Formula & Space group & System & Method & Remark & Result \\
\hline
tantalum heminitride & P-31m & migration of the Cl interstitial, at rest Cl takes a site of N and pushes that atom out, in the fastest direction, within the (001) plane, under 1 bar each of HCl and H2, as if the solution stayed dilute and no compound formed & r2SCAN+rVV10 + harmonic transition-state theory on rescaled r2SCAN geometries and vibrations & not checked against measurements; the lowest interstitial has a host atom off its site, which may take a high barrier to reach; the small cell strains the saddle, raising its energy; reaching this path from the most stable site may cost more & log10 of the permeability in atoms/(m s) (100 °C) -74.1; log10 of the permeability in atoms/(m s) (400 °C) -33.8; log10 of the permeability in atoms/(m s) (800 °C) -15.1 \\
aqueous cleavage of the Hf-O bond of Hf(OH)3-OAl(OH)2(H2O) (a cluster model of doped or mixed HfO2) by acid hydrolysis with H3O⁺ & - & 3 further explicit waters, etchant at 1 mol/L, hydrolysis & r2SCAN-D4/SMD//B3LYP-D4 & this method missed its lab check; the change with temperature is unreliable; the metal has fewer neighbors than in many solids, so may react far more easily than its film; the metal may hold too few waters; ωB97M-V's barriers on metals are below measured ones; forms with a further bridge, which can be much lower, were left out & log10 of the Eyring rate per bond in s⁻¹ (80 °C, 1 mol/L of etchant) 6.3; log10 of the Eyring rate per bond in s⁻¹ (160 °C, 1 mol/L of etchant) 7.3 \\
gas-phase EI fragmentation pathway MoCl$_2$Br$_3$ + e⁻ → MoCl$_2$Br$_2$ + Br⁺ + 2e⁻ & - & - & B2GP-PLYP-D3(BJ)//ωB97X-D3(BJ) & not checked against measurements & thermochemical threshold energy at 0 K 13.18 eV \\
4H-carborundum & - & B atom occupying a Si lattice site, 4H polytype, charge -1, on the Si site with 4 C at 1.89 to 1.90 Å, atom: Si with 4 C at 1.88 to 1.91 Å, 3.0 Å from the defect & PBEsol ΔSCF on r2SCAN geometries & such values missed their lab check; the frozen core may make Si's shifts 10 to 20% too large & core-level Si 2p binding-energy shift (relative to the same site in the perfect crystal) -0.48 eV; core-level Si 2p binding-energy shift (relative to the mean over Si's sites in the perfect crystal) -0.46 eV \\
otherwise H-covered Si(001)-2×1 & - & band of the Si-H stretch of SiH bonded to Cl and two Si (one mode per cell) at the reacting site before the step Cl* + H* → HCl(g) (with both atoms from the first of two neighbouring top atoms that aren't dimerised (SiH-Cl and GeH-H); each site atom also has an outer H), 2.4 nm² cell & DFT-PBEsol & not checked against measurements; rough, from few k-points & infrared intensity (per cell, summed over both in-plane directions) 280 km/mol \\
one indium atom on an unsupported hexagonal BN monolayer with a 21.8° tilt boundary of five- and seven-membered rings, with N-N bonds & - & where it lands from above & r2SCAN+rVV10 & this method missed its lab check & height above the sheet's mid-plane 2.49 Å \\
clean Rh(111) & - & surface Rh atom (bonded to H and 9 Rh, and to Si of the adsorbate; 0.1 Å above the adsorbate-free surface's top heavy atom; one of 3 alike) beside reacted SiH3(NMe2) (split into C2H6NSi (on Rh) and 3 × H (on Rh)), coverage 1.01 per nm² & RPBE ΔSCF on r2SCAN+rVV10 geometries & its lab check passed, but had no case like this; other products may be lower & core-level Rh 3d5/2 binding energy (from the Fermi level, calibrated to one measured line) 307.03 eV; core-level Rh 3d5/2 binding-energy shift (relative to the substrate's own line) -0.19 eV \\
antipolar Hf$_{0.5}$Zr$_{0.5}$O$_2$ (orthorhombic, Pbca, No. 61) with site occupancies of 6.25% Y (cation) and 3.12% F (anion) & - & stress-free, one quasi-random Hf15Zr15Y2O62F2 cell & DFT (LDA) & not checked against measurements & shortest edge of the pseudocubic cell 4.985 Å; middle edge of the pseudocubic cell 5.040 Å; longest edge of the pseudocubic cell 5.209 Å \\
the reaction CH3CHC* → CH3CC* + H* on Al/Co-terminated CoAl(110) & - & - & optB88-vdW//rev-vdW-DF2 & the same calculation in rev-vdW-DF2 missed its lab check & activation barrier from the adsorbed reactant 0.80 eV \\
Ir(111) surface carrying 11.8 adsorbed chlorine atoms per nm², with no termination before adsorption & - & reaction Cl(g) → Cl(surface), 0.76 nm² cell & RPBE//r2SCAN+rVV10 & r2SCAN+rVV10 missed its lab check; a rebuilt layer, which a real surface needn't reach & mean reaction energy (from zero up to this coverage) -2.09 eV \\
the reaction CCHCHCHCO* → CCHCCHCO* + H* on Co(0001) & - & - & r2SCAN+rVV10//rev-vdW-DF2 & the same calculation in rev-vdW-DF2 missed its lab check; its magnetic state may differ from rev-vdW-DF2's & activation barrier from the adsorbed reactant 0.74 eV \\
Al(C2H5)2Cp adsorbed on Al/Ir-terminated IrAl(110) & - & - & r2SCAN+rVV10//rev-vdW-DF2 & the same calculation in rev-vdW-DF2 missed its lab check on binding energies & harmonic free energy of adsorption at 10 Pa (200 °C) -2.19 eV; harmonic free energy of adsorption at 10 Pa (300 °C) -1.84 eV; harmonic free energy of adsorption at 10 Pa (400 °C) -1.49 eV \\
wurtzite Al$_{0.75}$Sc$_{0.25}$N with 4.17% La on the cation sublattice & - & stress-free, one quasi-random Al34Sc12La2N48 cell & hybrid DFT (HSE06) & - & static permittivity perpendicular to c (at fixed strain) 9.71; static permittivity along c (at fixed strain) 12.81 \\
monoclinic hafnium dioxide & P2$_1$/c & complex formed by an Al atom occupying a Hf lattice site and a H interstitial defect, charge 0, C1 symmetry, local vibrational mode: the highest of 2, mainly a stretch of O-H & DFT (r2SCAN) & - & share of the mode's kinetic energy (on the defect's H) 0.94; share of the mode's kinetic energy (on an O 0.97 Å from the defect's H) 0.06 \\
Gd-doped polar orthorhombic HfO$_2$ (Pca2₁) with Gd on 6.25% of cation sites and charge-compensating vacancies on 1.56% of O sites & - & (001) film at +3% biaxial strain, one quasi-random Hf30Gd2O63 cell, single domain, axis 1 the long one and 3 along the polarization as counted from fluorite & r2SCAN+rVV10 & not checked against measurements & piezoelectric constant d33,f of a clamped film (along its normal) -9.15 pm/V \\
pentatitanium trisilicide & P6$_3$/mcm & Ru atom occupying a Ti lattice site, the lowest of the inequivalent sites & DFT (r2SCAN) & - & magnetic moment of Ru 0.0 μB; relaxation volume -5.6 Å³; shortest Ru-Ti distance 2.54 Å; shortest Ru-Si distance 2.57 Å \\